Simulation summary

Compound	Case	Functional	Remark	Result
amorphous Ga-Zn mixed oxide with a molar Ga-to-Zn ratio of 1:1	O atom (bonded to 2 Ga and 1 Zn at 1.81 to 1.93 Å), defect-free, quenched sample 7	LAK on r²SCAN geometries	such values missed their lab check; a learned potential made the glass	¹⁷O C_Q 4.73 MHz
amorphous In-Ga mixed oxide with a molar In-to-Ga ratio of 1:2	O atom (bonded to 1 In and 2 Ga; 3.90 Å from the defect) at interstitial H (charge -1; as a hydroxyl; nearest metals Ga at 2.4 Å, In at 2.7 Å, Ga at 2.8 Å, Ga at 3.1 Å and Ga at 3.2 Å)	r2SCAN	such values missed their lab check; a learned potential made the glass; metals trap two of the electrons, and in HSE06 such forms are almost never as stable as charge +1; includes a lasting rearrangement of the glass	¹⁷O C_Q 6.01 MHz; quadrupolar asymmetry 0.28
amorphous In-Zn oxide (In:Zn = 1:2)	O atom (bonded to 1 In and 3 Zn; 3.52 Å from the defect) at an O vacancy holding one H (charge -1; as H on metal; the missing O was bonded to 2 In and 2 Zn; nearest metals Zn at 1.9 Å, In at 2.1 Å, Zn at 2.4 Å, In at 2.5 Å and Zn at 2.9 Å)	LAK on r²SCAN geometries	such values missed their lab check; a learned potential made the glass; it may ionize in a larger cell; metals trap two of the electrons, and in HSE06 such forms are almost never as stable as charge +1; includes a lasting rearrangement of the glass	¹⁷O C_Q -1.69 MHz
amorphous In-Zn mixed oxide with a molar In-to-Zn ratio of 5:1	O atom (bonded to 4 In; 3.36 Å from the defect) at an O vacancy (charge +2; the missing O was bonded to 3 In; nearest metals In at 2.3 Å, In at 2.4 Å, In at 2.4 Å, In at 3.2 Å and In at 3.5 Å)	r2SCAN	such values missed their lab check; a learned potential made the glass	¹⁷O C_Q 1.88 MHz; quadrupolar asymmetry 0.33
non-crystalline In–Ga–Zn oxide with [In]:[Ga]:[Zn] = 4:1:1	O atom (bonded to 4 In at 2.12 to 2.26 Å), defect-free, quenched sample 5	LAK on r²SCAN geometries	such values missed their lab check; a learned potential made the glass	¹⁷O C_Q 2.23 MHz
non-crystalline In–Ga–Zn oxide with [In]:[Ga]:[Zn] = 10:1:1	O atom (bonded to 3 In and 1 Ga at 1.86 to 2.41 Å), defect-free, quenched sample 5	LAK on r²SCAN geometries	such values missed their lab check; a learned potential made the glass	¹⁷O C_Q 3.48 MHz
amorphous In-Ga mixed oxide with a molar In-to-Ga ratio of 2:1	O atom (bonded to 3 In and 1 Ga; 3.63 Å from the defect) at an O vacancy holding two H (charge 0; as two H on metals; the missing O was bonded to 1 In and 2 Ga; nearest metals Ga at 1.9 Å, Ga at 2.0 Å, In at 2.5 Å, In at 3.1 Å and In at 3.3 Å)	LAK on r²SCAN geometries	such values missed their lab check; a learned potential made the glass	¹⁷O C_Q 1.92 MHz
amorphous In2O3	O atom (bonded to 4 In; 3.25 Å from the defect) at two interstitial H from a split H2 (charge 0; as one H on metal and a hydroxyl; the metals nearest to either H are In at 1.9 Å, In at 2.1 Å, In at 2.6 Å, In at 2.6 Å and In at 3.1 Å)	HSE06 on r²SCAN geometries	such values missed their lab check; a learned potential made the glass; includes a lasting rearrangement of the glass	¹⁷O C_Q -2.23 MHz